Formula & Case & Theory & Remark & E$_{seg}$ at the most stable segregation site, relative to a substitutional site in bulk RhAl (negative if bound) [eV] \\
\hline
Mo substituting for Rh at the Σ3 (112)[1-10] symmetric tilt grain boundary in CsCl-type RhAl & one solute atom per 0.87 nm² & DFT (r2SCAN) & not checked against measurements & -0.26 \\